r2SCAN+D4 run on C16H6Cl2N4 in P21/c, No. 14, at 3 GPa finished: CBM effective mass = 1.77 m0
DFT (PBEsol) run on ullmannite-type BiIrS, uniaxial strain ∥ [001]: -3.6% finished: CBM effective mass = 0.39 m0
rVV10 run on C4H8N3O4As in P1, No. 1, at 0.5 GPa (remark: doubtful) finished: CBM effective mass = 4.43 m0
rVV10 run on C18H10Cl2O2S2 in P21/c, No. 14 finished: CBM effective mass = 1.52 m0
r2SCAN meta-GGA run on Al2CS in P-4m2, No. 115 finished: CBM effective mass = 0.27 m0
DFT (PBEsol) run on MnRaTeO6 in P312, No. 149, at 4 GPa finished: CBM effective mass = 0.87 m0
r2SCAN meta-GGA run on SnMg2F6 in P-62m finished: CBM effective mass = 0.61 m0
WC run on Al2CaSrO5 in Cm, No. 8 finished: CBM effective mass = 0.43 m0